According to CAM-B3LYP, ZnVCaF6 (space group P312) (biaxially strained by +3.6% in the (0001) plane, cell otherwise fixed) has a calculated VBM–CBM gap of 6.07 eV. According to HSE, SnZr2Al (space group I4/mmm) has a calculated VBM–CBM gap of 0.00 eV. According to GGA-PBEsol, AlGaTi (space group P-6m2) has a calculated VBM–CBM gap of 0.00 eV. At the PBEsol0 level, Ga4SiGe3O14 (space group R-3m) shows a calculated VBM–CBM gap of 3.46 eV. At the GGA-PBEsol level, Zr2N (space group P42/mnm) shows a calculated VBM–CBM gap of 0.00 eV. At the HSE06@PBE level, BiBaLi (space group P-6m2) shows a calculated VBM–CBM gap of 0.92 eV. At the HSE level, PdPtBr6 (space group R-3) (remark: doubtful: a missing or small moment may come from starting with too little spin, or none) shows a calculated VBM–CBM gap of 0.00 eV. According to GGA-PBEsol, RhV (space group Cmmm) (uniaxial ε_[001] = +1.6%, ε_⊥ = 0) has a calculated VBM–CBM gap of 0.00 eV.